1. SiOC(CH3)(CHC(CH3)(O)) adsorbed on Ni/Si-terminated NiSi(010) (axes b < a < c): rev-vdW-DF2 (remark: some starts fell apart, so it may be short-lived) net Bader charge on the adsorbate -1.13 e, work function change on adsorption (one adsorbate per 1.16 nm²) -0.39 eV, highest harmonic wavenumber of the adsorbate 3057 cm-1
2. BF3 adsorbed on Ru(0001)-(2×2)-O with 0.25 ML O in hcp hollows, undissociated, 0.99 molecules/nm²: r2SCAN+rVV10 net Bader charge on the adsorbate -0.02 e, work function change on adsorption 0.82 eV
3. NMe3 adsorbed on amorphous Si3N4 with 4.3 NH2 and 4.3 NH per nm², undissociated, 0.86 molecules/nm²: r2SCAN+rVV10 (remark: one small patch, and a learned potential made the glass; the surface is metastable, as it has a lower form) net Bader charge on the adsorbate 0.01 e, vacuum level shift on adsorption -0.17 eV
4. PF/Ir(111): rev-vdW-DF2 net Bader charge on the adsorbate 0.22 e, work function change on adsorption (one adsorbate per 1.03 nm²) -0.04 eV, highest harmonic wavenumber of the adsorbate 838 cm-1
5. CH3N adsorbed on Si-terminated IrSi(011) (axes b < a < c): rev-vdW-DF2 net Bader charge on the adsorbate -0.96 e, work function change on adsorption (one adsorbate per 1.57 nm²) -0.25 eV, highest harmonic wavenumber of the adsorbate 2984 cm-1
6. tetramethylethylenediamine adsorbed on α-cristobalite SiO2(101) with 4.9 single silanols per nm², undissociated, 0.61 molecules/nm²: r2SCAN+rVV10 net Bader charge on the adsorbate 0.20 e, vacuum level shift on adsorption -1.09 eV
7. SiMe3F adsorbed on hydroxylated anatase TiO2(001), with 4.7 terminal OH per nm², coverage 0.78 per nm², intact: r2SCAN+rVV10 (remark: the real surface's reconstruction is left out) net Bader charge on the adsorbate 0.02 e, vacuum level shift on adsorption -0.31 eV
8. BuSH adsorbed on hydroxylated monoclinic ZrO2(-111), with 4.5 bridging OH per nm², undissociated, 0.75 molecules/nm²: r2SCAN+rVV10 (remark: at best metastable, as a reacted form is lower in r2SCAN+rVV10; a bond of the surface opens) net Bader charge on the adsorbate 0.03 e, vacuum level shift on adsorption -0.15 eV
9. CH2C(C)CCH adsorbed on Ru/Si-terminated CsCl-type RuSi(110): rev-vdW-DF2 net Bader charge on the adsorbate -2.49 e, work function change on adsorption (one adsorbate per 0.97 nm²) -0.56 eV, highest harmonic wavenumber of the adsorbate 3136 cm-1
10. EtOH adsorbed on hydroxylated monoclinic HfO2(001), with 7.6 bridging OH per nm², undissociated, 0.95 molecules/nm²: r2SCAN+rVV10 net Bader charge on the adsorbate 0.02 e, vacuum level shift on adsorption -0.63 eV
11. CH2CH/TiN(100) with mixed N/Ti termination: rev-vdW-DF2 net Bader charge on the adsorbate -0.57 e, work function change on adsorption (one adsorbate per 1.07 nm²) 0.50 eV, highest harmonic wavenumber of the adsorbate 3021 cm-1
12. dicobalt hexacarbonyl tert-butylacetylene adsorbed on Mo(110), with half a layer of O in threefold hollows (2×1), undissociated, 0.55 molecules/nm²: r2SCAN+rVV10 (remark: at best metastable, as a reacted form is lower in r2SCAN+rVV10) net Bader charge on the adsorbate -1.62 e, work function change on adsorption -0.18 eV
13. Zr(NMe2)4 adsorbed on Si0.5Ge0.5(100), with OH on each dimer's Si and H on its Ge, on alternate sides of the row, coverage 0.82 per nm², intact: r2SCAN+rVV10 (remark: one random arrangement of the alloy; at best metastable, as a reacted form is lower in r2SCAN+rVV10) net Bader charge on the adsorbate -0.02 e, vacuum level shift on adsorption -0.57 eV
14. GeCl2 adsorbed on hydroxylated α-Al2O3(0001), with 15.3 bridging OH per nm², coverage 0.73 per nm², intact: r2SCAN+rVV10 net Bader charge on the adsorbate -0.08 e, vacuum level shift on adsorption 1.14 eV
15. NH3 adsorbed on hydroxylated hexagonal La2O3(0001), with 10.0 OH per nm², coverage 0.83 per nm², intact: r2SCAN+rVV10 (remark: one of several forms of this termination; the surface is metastable, as it has a lower form; a bond of the surface opens) net Bader charge on the adsorbate 0.01 e, vacuum level shift on adsorption 0.02 eV
16. C2H6 adsorbed on fluorinated wurtzite ZnO(10-10), with 11.9 F per nm², coverage 0.75 per nm², intact: r2SCAN+rVV10 (remark: the surface is metastable, as it has a lower form) net Bader charge on the adsorbate 0.02 e, vacuum level shift on adsorption -0.12 eV
17. Me-amd adsorbed on Al/Ni-terminated NiAl(110) precovered with 4.9 CN per nm², 1.64 nm² cell, Me-amd: N,N'-dimethylacetamidinate: rev-vdW-DF2 net Bader charge on the adsorbate -0.79 e, work function change on adsorption -0.80 eV, highest harmonic wavenumber of the adsorbate 3086 cm-1
18. HfBr4 adsorbed on bare β-Mo2N(001), coverage 0.69 per nm², intact: r2SCAN+rVV10 (remark: the surface is metastable, as it has a lower form) net Bader charge on the adsorbate -0.69 e, work function change on adsorption 0.26 eV
19. adsorbed SiH4 on an unsupported WSe2 monolayer, undissociated, 0.66 molecules/nm²: r2SCAN+rVV10 net Bader charge on the adsorbate -0.01 e, vacuum level shift on adsorption 0.00 eV
20. AlEt3 adsorbed on Si(111), with one CH3 on each top Si atom, coverage 0.87 per nm², intact: r2SCAN+rVV10 net Bader charge on the adsorbate -0.01 e, vacuum level shift on adsorption 0.15 eV
21. SiHI on Si-terminated Mo5Si3(110): rev-vdW-DF2 net Bader charge on the adsorbate -0.20 e, work function change on adsorption (one adsorbate per 1.01 nm²) 0.34 eV, highest harmonic wavenumber of the adsorbate 2081 cm-1
22. AlMe3 adsorbed on bare β-Ga2O3(010), undissociated, 0.73 molecules/nm²: r2SCAN+rVV10 (remark: partly dissociated, with a bond stretched by over 18%; the surface is metastable, as it has a lower form; at best metastable, as a reacted form is lower in r2SCAN+rVV10) net Bader charge on the adsorbate 0.41 e, vacuum level shift on adsorption -0.26 eV
23. CH2C(CH2)C(CH2)CH2 adsorbed on Al-terminated RuAl(100): rev-vdW-DF2 net Bader charge on the adsorbate -1.98 e, work function change on adsorption (one adsorbate per 1.07 nm²) 0.33 eV, highest harmonic wavenumber of the adsorbate 3080 cm-1
24. Cu(acac)2 adsorbed on Al-terminated θ-CuAl2(001) precovered with 10.9 O per nm², 1.83 nm² cell, acac: acetylacetonate: rev-vdW-DF2 (remark: the surface itself rearranges; the layer rearranges into a lower form than its reference; an adsorbed state may be short-lived; it may split as it lands) net Bader charge on the adsorbate -1.67 e, work function change on adsorption -1.10 eV, highest harmonic wavenumber of the adsorbate 3100 cm-1
25. CoCp2 adsorbed on a free monolayer of MoS2, with one top S in 16 missing, undissociated, 0.72 molecules/nm²: r2SCAN+rVV10 (remark: the gap nearly closes, so it's sensitive to the cell and method) net Bader charge on the adsorbate 0.75 e, vacuum level shift on adsorption -2.48 eV, magnitude of the adsorbate's Hirshfeld spin moment 0.12 μB
26. CCHCHCHCHC on Si-terminated Mo3Si(110): rev-vdW-DF2 net Bader charge on the adsorbate -3.16 e, work function change on adsorption (one adsorbate per 1.35 nm²) -0.35 eV, highest harmonic wavenumber of the adsorbate 3014 cm-1
27. BCl3 on 1 ML OH-capped 4H-SiC(0001) (one OH atop each top Si), undissociated, 1.02 molecules/nm²: r2SCAN+rVV10 (remark: an idealized termination) net Bader charge on the adsorbate 0.01 e, vacuum level shift on adsorption 0.00 eV
28. C2H5 adsorbate on the Si termination of hexagonal MoSi2(10-11): rev-vdW-DF2 net Bader charge on the adsorbate -0.59 e, work function change on adsorption (one adsorbate per 1.07 nm²) -0.42 eV, highest harmonic wavenumber of the adsorbate 2998 cm-1
29. HfCl4 adsorbed on the bare (111) facet of Rh, undissociated, 1.01 molecules/nm²: r2SCAN+rVV10 net Bader charge on the adsorbate -0.13 e, work function change on adsorption 0.28 eV
30. Ta(CO) adsorbed on Al-terminated Al3Ta(110): rev-vdW-DF2 net Bader charge on the adsorbate -1.48 e, work function change on adsorption (one adsorbate per 1.4 nm²) 0.28 eV, highest harmonic wavenumber of the adsorbate 1359 cm-1
31. NH3 on the SrO-terminated, hydroxylated tetragonal SrTiO3(001) surface (3.3 nm⁻² OH bridging two Sr atoms, 3.3 nm⁻² lattice OH), undissociated, 0.83 molecules/nm²: r2SCAN+rVV10 (remark: the real surface's reconstruction is left out; the surface is metastable, as it has a lower form) net Bader charge on the adsorbate 0.00 e, vacuum level shift on adsorption -0.25 eV
32. Ta(NH)Br adsorbed on the N-terminated (10-11) surface of ε-TaN: rev-vdW-DF2 net Bader charge on the adsorbate -0.34 e, work function change on adsorption (one adsorbate per 1.12 nm²) 0.30 eV, highest harmonic wavenumber of the adsorbate 3332 cm-1